Simulation summary

| Compound | System | Method | Remark | Energy of the proposed path's top above the adsorbed reactant [eV] |
|---|---|---|---|---|
| O₃* → O₂* + O* on Rh(211) already carrying 2.8 × 10¹⁴ CH₂CHCH₂/cm² | slab area 1.07 × 10⁻¹⁴ cm² per cell | RPBE//rev-vdW-DF2 | an adsorbed state may be short-lived; it may split as it lands; the layer rearranges into a higher form than its reference, and a lower one may exist; no saddle, as the path falls straight to the products | 0.07 |
| the reaction AlH(CH3)2I* → Al(CH3)2I* + H* on Al/Cu-terminated θ-CuAl2(101) | - | rev-vdW-DF2 | this method missed its lab check; a bond is so stretched that an adsorbate may be little more than its pieces; the barrier may be far too high, as the path may not begin at the reactant's lowest pose; the path may not begin at the reactant's pose; no saddle was found on the path | 0.34 |